Calculated properties

At the GGA-PBEsol level, orthorhombic Mg₂Zn₅O₇ (Imm2) (Imm2 ordering, 48% unlike pairs) shows an energy per atom referenced to the Imm2-ordered phase with 29% unlike pairs of -3.612 meV/atom.